We ran r²SCAN on Mn2FeIr [I4/mmm] and found that its N(E<sub>F</sub>) with SOC is 0.61 per eV per atom and its cohesive energy with SOC is 4.59 eV/atom.

When tetragonal CaV<sub>2</sub>Ir<sub>2</sub> [I4/mmm, #139] is calculated with r²SCAN, the N(E<sub>F</sub>) with SOC is 0.61 per eV per atom and the cohesive energy with SOC is 5.33 eV/atom.